Calculated properties

Ag3 Ga2 Sr1 (space group P6/mmm, #191) by r2SCAN -> density 7.308 g/cm³, mean distance to the nearest neighbour 2.830 Å, lattice constant a 5.789 Å, lattice constant c 4.311 Å, mean distance from the Ag site to its 8 nearest neighbours 2.811 Å
O6 Pd1 V2 (space group C2/m, #12) by PBEsol -> density 3.773 g/cm³, mean distance to the nearest neighbour 1.739 Å, lattice constant a 14.12 Å, lattice constant b 3.585 Å, lattice constant c 5.292 Å, β of the conventional cell 90.88 °
Ag1 Co1 Ti1 (space group I4mm, #107) by r2SCAN -> density 8.247 g/cm³, mean distance to the nearest neighbour 2.535 Å, lattice constant a 3.056 Å, lattice constant c 9.254 Å, mean distance from the Co site to its 9 nearest neighbours 2.627 Å
In3 Nb1 (space group I4/mmm, #139) by r2SCAN -> density 8.740 g/cm³, mean distance to the nearest neighbour 2.956 Å, lattice constant a 4.181 Å, lattice constant c 9.507 Å, mean distance from the Nb site to its 12 nearest neighbours 3.096 Å